Within DFT (r2SCAN), the P-decorated Σ7(321)/[-111] STGB in fcc-Ir (areal solute density 1.21 atoms/nm²) (remark: this method missed its lab check) is found to have a segregation energy at the most favorable segregation site, referenced to the lowest-energy bulk Ir site (negative means segregation is favorable) of -2.00 eV.